Computed values

ωB97M-V/SMD//B3LYP-D4 with no outer waters run on aqueous [Mn(C2O4)2(H2O)2]²⁻ ion, distorted octahedral, sextet, ligand bound by 4 carboxyl O; ligand, in any protonation state: oxalate finished: Wiberg bond order from Mn to the ligand's carboxyl O = 0.17, Wiberg bond order from Mn to water = 0.13